First-principles data

rhombohedral silver aluminate (R3m) | GGA-PBEsol | reflectance at 589 nm: 15.21 % | refractive index at 589 nm: 2.061 | extinction coefficient at 589 nm: 0.595 | refractive index at 193 nm: 1.752 | extinction coefficient at 193 nm: 0.956
orthorhombic Co$_{3}$Ba$_{2}$P$_{3}$ (Immm) | MACE-MPA-0 (machine-learned potential) | shear modulus (Hill average): 34.37 GPa | Young's modulus (Hill average): 87.96 GPa | Poisson's ratio (Hill average): 0.280 | longitudinal speed of sound in a polycrystal: 4.483 km/s | transverse speed of sound in a polycrystal: 2.480 km/s | elastic Debye temperature: 301.9 K
TiCr2 (Fd-3m), at 12 GPa | optB88-vdW | calculated band gap: 0.00 eV
tetragonal In$_{2}$Cu$_{2}$NiRhZr$_{2}$ (P$\bar{4}$m2) | GGA-PBEsol | density of states within about 0.2 eV of the Fermi level: 0.633 states/eV per atom
tetragonal indium bismuthide (P4/nmm), +2.4% biaxial strain in the (110) plane | r²SCAN | mean in-plane stress, positive in tension: 0.927 GPa
tetragonal GaNbZr (I4/mmm), +1% uniaxial strain along [110] | r²SCAN | density of states within about 0.2 eV of the Fermi level: 0.815 states/eV per atom | energy relative to the unstrained cell: 1.300 meV/atom | uniaxial stress, positive in tension: 2.501 GPa
orthorhombic Ti$_{12}$CO$_{3}$N$_{2}$ (Cmm2) | DFT-LDA | density of states within about 0.4 eV of the Fermi level: 0.568 states/eV per atom
triclinic ZnLi$_{2}$Br$_{2}$I$_{2}$ (P1) | RS-DDH | calculated smallest direct gap: 5.662 eV